InPd₂Ca [Fm3̄m, #225], (331)-oriented surface by DFT (PBE) => surface energy 0.78 J m-2
Pt3Cu [Cmmm], (110) surface by r2SCAN meta-GGA => surface energy 1.72 J m-2
TiSn2O4 [P42/mbc], (110) surface by r2SCAN meta-GGA => surface energy 0.27 J m-2
C49-TiSi₂, (021)-oriented surface by DFT (PBE) => surface energy 1.55 J m-2
Sn₆Ba₂Cs [P3̄m1, #164], (0001)-oriented surface by DFT (PBE) => surface energy 0.25 J m-2
NiCuSb2 [P-3m1], (0001) surface, no spin by DFT (PBE) => surface energy 0.77 J m-2
La2LuMg [Fm-3m], (210) surface by r2SCAN meta-GGA => surface energy 0.95 J m-2
Be₅Hf₂YLa [P3̄m1, #164], (0001)-oriented surface by r2SCAN meta-GGA => surface energy 0.76 J m-2
PtB [P6̄m2, #187], (112̄1)-oriented surface, different surface termination by r2SCAN+rVV10 (remark: perhaps lowered by a distortion) => surface energy 0.63 J m-2
Ba₃BO₃As [P6₃/mmc, #194], (101̄2)-oriented surface by r2SCAN+rVV10 => surface energy 0.80 J m-2
TaON [P2₁, #4], (101̄)-oriented surface by r2SCAN meta-GGA => surface energy 1.69 J m-2
YSbSe [I4/mmm, #139], (001)-oriented surface by r2SCAN+rVV10 => surface energy 0.75 J m-2
Pt₃CaO₄ [Pm3̄n, #223], (221)-oriented surface by r2SCAN+rVV10 => surface energy 1.79 J m-2
RhBaGe₃ [I4mm, #107], (100)-oriented surface by DFT (PBE) => surface energy 0.75 J m-2
PaRaN₂ [R3̄m, #166], (101̄7)-oriented surface by r2SCAN meta-GGA => surface energy 0.57 J m-2
Fe₂NiAs₂Te₄ [P2₁/c, #14], (100)-oriented surface, spin polarization neglected by r2SCAN+rVV10 => surface energy 0.63 J m-2